Calculations on the reaction N-H* + N-Ti(NH2)3* → (N)2Ti(NH2)2* + NH3 (condensation; following N-H* + TiCl4 → N-TiCl3* + HCl and then N-TiCl3* + NH3 → N-TiCl2(NH2)* + HCl and then N-TiCl2(NH2)* + NH3 → N-TiCl(NH2)2* + HCl and then N-TiCl(NH2)2* + NH3 → N-Ti(NH2)3* + HCl; the grafted Ti is bonded to one NH and one NH2 of the surface) on AlN(10-10) terminated by Al–NH2 and N–H groups (one per surface Al and N, respectively) (cell area 0.93 nm²) with HSE06-D3(BJ)//r2SCAN+rVV10 yield a calculated thin-slab band gap with surface states for the starting surface of 4.66 eV, a highest occupied level of the slab relative to the vacuum level before the reaction of -5.95 eV, an E_LUMO − E_vac of the slab before reaction of -1.29 eV, a calculated thin-slab band gap with surface states for the activated complex of 4.64 eV, a calculated band gap of the thin slab after the reaction step (surface states included, any gas-phase product removed) of 3.86 eV and a highest occupied level of the slab relative to the vacuum level after the reaction and removal of any gaseous product of -5.07 eV.
Calculations on Pd incorporated on the Zr sublattice (Pd_Zr) in monoclinic zirconium(IV) oxide (N↑ − N↓ equivalent to 1 μB at q = -1 and 0 μB at q = -2, higher-lying local minimum at q = -2) with HSE (remark: a lower electronic state was found; the host also self-traps holes; such barriers missed their lab check, and real ones can be far lower) yield a classical barrier for hole capture at charge state -2 (configuration-coordinate diagram) of 1.29 eV and a Marcus barrier for hole capture in charge state -2 of 1.07 eV.